Calculated properties

Compound & Symmetry & Functional & Result \\
\hline
Rb4Au2SbP & Amm2 & r2SCAN+rVV10 & distance between the nearest gold and phosphorus atoms 2.39 Å; distance between the nearest gold and antimony atoms 2.66 Å; Rb–Rb nearest-neighbor distance 3.46 Å; distance between the nearest rubidium and phosphorus atoms 3.53 Å \\
Tl3CuTe2Se6 & C2/m & r2SCAN+rVV10 & Drude plasma energy ħΩ_p 0.79 eV; v_F,rms 3.33 ×10⁵ m/s; ρλ 287 ×10⁻¹⁶ Ω m²; minimum plasma frequency 0.69 eV; largest principal plasma frequency 0.88 eV; figure of merit ρλ along the optimal transport axis 234 ×10⁻¹⁶ Ω m² \\
RbHgRuBr6 & P312 & r2SCAN+rVV10 & m* of holes parallel to the (001) plane 5.4 m_0; hole mass parallel to the c-axis 36 m_0 \\
Y2Rh3AuGe4 & P-4m2 & r2SCAN & Drude plasma energy ħΩ_p 4.25 eV; v_F,rms 4.83 ×10⁵ m/s; ρλ 13.8 ×10⁻¹⁶ Ω m²; minimum plasma frequency 2.46 eV; largest principal plasma frequency 4.90 eV; figure of merit ρλ along the optimal transport axis 10.3 ×10⁻¹⁶ Ω m² \\